First-principles data

O-vacancy defect near the SiO2–4H-SiC(1-100) interface, a-SiO2 side, 1.2 Å from interface 2, site with 2 Si nearest neighbors by HSE06 (remark: one site in one model; the defect moves or rebonds away from this site) -> total spin magnetic moment (q = -2) 0.00 μ_B, shortest distance between Si atoms on opposite sides of the vacancy, charge state -2 2.49 Å
substitutional defect W_Pt in an unsupported 1T-PtSe2 sheet one monolayer thick by HSE06 (remark: such sites, shapes and spins missed their lab check) -> spin magnetic moment per supercell, charge state -1 3 μ_B, nearest-neighbor distance of the W atom (to Se) in the -1 charge state 2.59 Å, W Bader charge, charge state -1 1.32 e
interstitial H near the interface of HfO2/SiO2 on Si(001), 1.0 Å into Si from interface 1, upper Si(001)/SiO2 interface, 2 Si bonds at q = +1, 1 Si bonds at q = -1 by HSE06 (remark: one site in one model) -> total spin magnetic moment (q = 0) 1 μ_B, nearest-neighbour distance of the H atom (H–Si), q = 0 1.554 Å, partial charge of the hydrogen atom from intrinsic atomic orbitals, charge state 0 -0.18 e, largest local magnetic moment by Hirshfeld analysis, on Si, charge state 0 0.27 μ_B
substitutional defect P_Se in an unsupported 2H-WSe2 sheet one monolayer thick by HSE06 (remark: such sites, shapes and spins missed their lab check) -> spin magnetic moment per supercell, charge state 0 1 μ_B, nearest-neighbor distance of the P atom (to W) in the 0 charge state 2.37 Å, P Bader charge, charge state 0 -0.56 e, spin magnetic moment per supercell, charge state -1 0.0 μ_B, nearest-neighbor distance of the P atom (to W) in the -1 charge state 2.44 Å, P Bader charge, charge state -1 -0.63 e
an O vacancy with 2 La in place of 2 Hf beside it near the interface of monoclinic HfO2(001) on amorphous SiO2, 0.7 Å into the monoclinic HfO2 from interface 1 by HSE06 (remark: one site in one model) -> total spin magnetic moment (q = -3) 1 μ_B, largest local magnetic moment by Hirshfeld analysis, on La, charge state -3 0.42 μ_B
defect complex V_O + 2 H near the heterointerface of an amorphous HfO2 film on amorphous In2O3, within non-crystalline In2O3, 1.3 Å from interface no. 1 by HSE06 (remark: one site in one model; the passivant doesn't stay bonded at the defect) -> total spin magnetic moment (q = +4) 0.00 μ_B
substitutional defect Nb_Zr in an unsupported 1T-ZrSe2 sheet one monolayer thick by HSE06 (remark: such sites, shapes and spins missed their lab check) -> spin magnetic moment per supercell, charge state +1 0.0 μ_B, spin magnetic moment per supercell, charge state 0 1 μ_B, nearest-neighbor distance of the Nb atom (to Se) in the 0 charge state 2.59 Å, Nb Bader charge, charge state 0 1.74 e, spin magnetic moment per supercell, charge state -1 2 μ_B, nearest-neighbor distance of the Nb atom (to Se) in the -1 charge state 2.66 Å
V_O near the SiO2/GaN(1-100) interface, a-SiO2 side, 2.2 Å from interface 2, site with 2 Si nearest neighbors by HSE06 (remark: one site in one model) -> total spin magnetic moment (q = +1) 1 μ_B, shortest distance between Si atoms on opposite sides of the vacancy, charge state +1 2.76 Å, largest local magnetic moment by Hirshfeld analysis, on Si, charge state +1 0.36 μ_B